rev-vdW-DF2 gives CHCHCCHO adsorbed on the Ru(10-15) surface a net atoms-in-molecules (AIM) charge of the adsorbate of -1.13 e, a Δφ on adsorption at 1.35 nm² per adsorbate of -0.28 eV and a highest harmonic vibrational frequency of the adsorbate of 2989 cm-1.
rev-vdW-DF2 gives Al(CH3)F adsorbed on Mo(321) a net atoms-in-molecules (AIM) charge of the adsorbate of 0.02 e, a Δφ on adsorption at 1.11 nm² per adsorbate of 0.17 eV and a highest harmonic vibrational frequency of the adsorbate of 2988 cm-1.